With r2SCAN+SOC, we obtain for La substituting for Ca (next to 8 Ag) in Ca3Ag2Ga in P4/mmm (3.7% La) an electronic density of states near the Fermi level (within about 0.4 eV) of 0.588 states/eV per atom.
With HSE06, we obtain for Ti2SiMoC4 in P3m1, no. 156 an electronic density of states near the Fermi level (within about 0.4 eV) of 0.277 states/eV per atom.
Calculations on Y substituting for Mo in MoP in P3m1 (1 in 18) with r2SCAN yield an electronic density of states near the Fermi level (within about 0.4 eV) of 0.405 states/eV per atom.
Calculations on PdAl6Ge2 in P31m with rVV10 yield an electronic density of states near the Fermi level (within about 0.4 eV) of 0.330 states/eV per atom.
With r2SCAN, we obtain for a phosphorus atom occupying a carbon lattice site in zeta-Fe2N-type ditungsten carbide (25% P) an electronic density of states near the Fermi level (within about 0.4 eV) of 0.481 states/eV per atom.
With HISS, we obtain for a molybdenum atom occupying an aluminum lattice site in B8 aluminum phosphide (1 in 24) an electronic density of states near the Fermi level (within about 0.4 eV) of 0.073 states/eV per atom, a spin polarisation in the vicinity of the Fermi level of 12.95 %, a net spin magnetic moment per cell of 2.54 Bohr magnetons and a max. atomic spin moment m_s of 2.034 Bohr magnetons.
Calculations on a zinc atom occupying a cobalt lattice site (4-fold site) in Ti4Co7Ge6 in Im-3m, no. 229 (1 in 14) with N12 yield an electronic density of states near the Fermi level (within about 0.4 eV) of 0.791 states/eV per atom.
With SCAN+rVV10, we obtain for a tantalum atom occupying a hafnium lattice site in Hf3Zr3RhSb2 in P31m, no. 157 (1 in 9) an electronic density of states near the Fermi level (within about 0.4 eV) of 0.689 states/eV per atom.